- 2H-MoTe2 [P63/mmc], interstitial Fe, with the pure elements as reservoirs: r2SCAN+rVV10 with HSE06 band edges (remark: a lower state may be missing; not checked against measurements) midgap formation energy 1.35 eV, equilibrium charge state for a mid-gap Fermi level 1 e
- Cl-covered Ge(110), neutral Sn atom on Ge's site, 1.36 nm² cell: r2SCAN+rVV10 (remark: this method missed its lab check; includes the strain of a crowded layer) segregation energy from the sixth atomic layer to the top atomic layer, negative if favourable -0.13 eV, 6th-to-2nd-layer segregation energy, negative when segregation is favoured -0.06 eV, ΔE$_{seg}$ from layer 6 to layer 3, negative when the atom prefers layer 3 -0.05 eV, energy change on moving the atom from the sixth to the fourth layer -0.03 eV
- Si$_{3}$N$_{4}$ film on the Si(001) substrate, Si atom (bonded to 4 N at 1.72 Å; 2.3 Å from the defect's centre; 1.0 Å into the amorphous Si3N4 from the interface) at interstitial H (charge 0; spin moment 1 μB; 0.3 Å into the Si from the interface) in a stack: DFT-HSE06 (remark: one small model of the interface; the H stays a proton, with its electrons on the stack's own atoms) IAO partial charge on Si in the ground state 1.47 e
- monoclinic O$_{2}$Zr [P2$_{1}$/c], Ca-C pair (Ca$_\text{Zr}$–C$_\text{O}$), charge state +4, 3-fold coordinated O site, C1 symmetry: PBEsol at r2SCAN's lattice average distance between the defect C atom and 3 neighboring O atoms 1.287 Å